amorphous multicomponent oxide with In, Ga and Zn cations in a mole ratio of 2:3:1, defect-free; LAK ΔSCF on r²SCAN geometries (remark: such values missed their lab check; a learned potential made the glass); change in the mean binding-energy difference O 1s less In 3d (relative to crystalline In2O3, highest of 8 quenched samples) 0.30 eV; scatter (1σ) of the change in the mean binding-energy difference O 1s less In 3d (over 8 quenched samples) 0.09 eV; change in the mean binding-energy difference O 1s less Zn 2p (relative to crystalline ZnO, mean over 8 quenched samples) -0.26 eV; change in the mean binding-energy difference O 1s less Zn 2p (relative to crystalline ZnO, lowest of 8 quenched samples) -0.47 eV; change in the mean binding-energy difference O 1s less Zn 2p (relative to crystalline ZnO, highest of 8 quenched samples) -0.10 eV; scatter (1σ) of the change in the mean binding-energy difference O 1s less Zn 2p (over 8 quenched samples) 0.13 eV